Simulation summary

* 2H-MoTe₂ (P63/mmc) with a substitutional P_Te density of 5.4×10²⁰ cm⁻³ (2.08% of the Te sublattice), bulk layered crystal, periodic array of neutral dopants, at the undoped r2SCAN+rVV10 lattice, no spin-orbit coupling: r2SCAN on r2SCAN+rVV10 geometries (remark: not checked against measurements; its carriers are neither clearly free nor bound) energy of the conduction valley at K relative to the band edge (undoped host) 0.139 eV, change on doping in the energy of the conduction valley at K relative to the band edge -0.042 eV, depth of the valence valley at K below the valence band edge (undoped host) 0.071 eV
* 2H-MoS2 (P63/mmc) with Nb on 4.17% of the Mo sites (7.7×10²⁰ cm⁻³), bulk layered crystal, periodic array of neutral dopants, at the undoped r2SCAN+rVV10 lattice, no spin-orbit coupling: HSE06 on r2SCAN+rVV10 geometries (remark: not checked against measurements) energy of the conduction valley at K relative to the band edge (undoped host) 0.001 eV, change on doping in the energy of the conduction valley at K relative to the band edge 0.027 eV
* 2H-MoTe₂ (P63/mmc) with 12.5% of the Mo atoms replaced by Nb (1.6×10²¹ cm⁻³), bulk layered crystal, periodic array of neutral dopants, at the undoped r2SCAN+rVV10 lattice, no spin-orbit coupling: r2SCAN on r2SCAN+rVV10 geometries (remark: not checked against measurements) energy of the conduction valley at K relative to the band edge (undoped host) 0.139 eV, change on doping in the energy of the conduction valley at K relative to the band edge 0.031 eV, depth of the valence valley at K below the valence band edge (undoped host) 0.071 eV, change on doping in the depth of the valence valley at K below the valence band edge -0.047 eV
* 2H-MoTe₂ (P63/mmc) with a substitutional As_Te density of 5.4×10²⁰ cm⁻³ (2.08% of the Te sublattice), bulk layered crystal, periodic array of neutral dopants, at the undoped r2SCAN+rVV10 lattice, no spin-orbit coupling: r2SCAN on r2SCAN+rVV10 geometries (remark: not checked against measurements) energy of the conduction valley at K relative to the band edge (undoped host) 0.139 eV, change on doping in the energy of the conduction valley at K relative to the band edge -0.022 eV, depth of the valence valley at K below the valence band edge (undoped host) 0.071 eV, change on doping in the depth of the valence valley at K below the valence band edge 0.086 eV